Calculated properties

crystal & symmetry & system & functional & result \\
\hline
ScTaIn2As2 & F222 & +1.5% (001) biaxial strain & PBEsol & d$_{max}$ from As to its first coordination shell 3.110 Å; strain component in the direction normal to (001) -0.738 % \\
Mo$_{3}$Nb$_{2}$HfN$_{6}$ & P3m1 & - & PBEsol & unit cell dimension a 2.951 Å; c-axis lattice parameter 16.34 Å; mass per unit volume 9.918 g cm⁻³; mean distance to the closest neighbouring atom 2.158 Å \\